Compound, Symmetry, System, Method, Remark, Result
TiNbP2, P-3m1, on the lattice of TiWP2, SOGGA, without LO-TO splitting, top optical phonon 436 cm-1
Ba2K5S6Y, C2/m, -, PBEsol, -, volume 33.5 Å³/atom
HgPb4Te6Zn, P3m1, -, PBEsol, -, energy of formation -0.15 eV/atom
AlBN2, Pmc2_1, -, PET-OMAD-S (machine-learned potential), without LO-TO splitting, top optical phonon 1005 cm-1
Ga2HfZn, P4/mmm, on the lattice of TiZnGa2, PBEsol, -, "resistivity times mean free path, ρλ (in the basal plane) 13.24 10⁻¹⁶ Ω m²; resistivity times mean free path, ρλ (along c) 12.32 10⁻¹⁶ Ω m²"
Cl2CsILi2, P2_1/m, -, DSH, -, calculated band gap 7.78 eV
Ag3O4Sb, P-43n, +1% uniaxial strain along [110], HSE12, -, "energy relative to the unstrained cell 0.142 meV/atom; uniaxial stress, positive in tension 0.306 GPa"
AlBiTe2, C2/c, -, r2SCAN, -, energy of formation -0.24 eV/atom
BaZnGe, P63/mmc, -, HSEsol, -, density of states within about 0.2 eV of the Fermi level 0.134 states/eV per atom
tetragonal double perovskite CdO6Sr2W, I4/m, at 6 GPa, HSE06, -, calculated band gap 4.63 eV
SrCaTi2F10, C2, -, LDA, -, largest spin moment on one atom 0.800 μB
CaCdMgSb2, Cm, -, LDA, doubtful, mean electron mass 0.28 m_e
Sr4AsP11, P1, -, r2SCAN, -, energy of formation -0.74 eV/atom
AlGaN3Sc, Imm2, "+1.5% uniaxial strain along [010], other dimensions held", SCAN+rVV10, -, "energy relative to the unstrained cell 2.395 meV/atom; uniaxial stress, positive in tension 4.904 GPa"
In4Sr, I4/mmm, -, HSE06, -, volume 29.5 Å³/atom
CNTa2V2, Imm2, -, PBEsol, -, lowest optical phonon at the zone centre (negative if imaginary) 126.7 cm⁻¹
HfPtSe6Sn, Cm, on the lattice of TiSnPtSe6, rVV10, without LO-TO splitting, top optical phonon 235 cm-1
AlInY, P6_3/mmc, -, MACE-MPA-0 (machine-learned potential), -, lowest optical phonon at the zone centre (negative if imaginary) -29.13 cm⁻¹
BaPbTe2, R-3m, -, rMS-RPBEl, doubtful, hole mass (harmonic mean over directions) 0.447 m_e
InNTi2, R3m, -, rSCAN, -, energy of formation -1.22 eV/atom
Al4InP2Sb3, Cm, -, r2SCAN-L, -, calculated band gap 0.94 eV
Pd2ScZn3, P6/mmm, -, r2SCAN, -, volume 16.0 Å³/atom
CoZnZr, Cmcm, +1.6% uniaxial strain along [001], PBEsol, -, volume 14.9 Å³/atom
NiGe2 (nickel digermanide), I4/mcm, -, PBEsol, -, phonon-limited resistivity at 300 K 20.0 μΩ cm